First-principles data

[r²SCAN+rVV10] Co2TeSeBr2 (Pmm2, orthorhombic): density = 6.08 g/cm³, energy above competing phases = 139 meV/atom, cohesive energy = 3.34 eV/atom, states at Fermi level = 0.16 per eV per atom
[r²SCAN+rVV10] Bi2Pb3Po2S4 (R-3m, rhombohedral) (remark: without spin-orbit coupling): computed band gap = 0.49 eV
[PBEsol] rock-salt ScBi (Fm-3m), (100) surface: surface energy = 0.58 J/m²
[r²SCAN's bands fitted to HSE06's (with spin-orbit coupling)] GaCd2CuTe4 (I-4, tetragonal), temperature: 300, bands: hse06, carriers: holes, doping: 19: band gap of the bands used, in HSE06 with spin-orbit coupling = 1.09 eV